## Hg3Cs2Te4 in Pbcn, orthorhombic
r2SCAN+rVV10 results
volume per atom: 37.6 Å³ per atom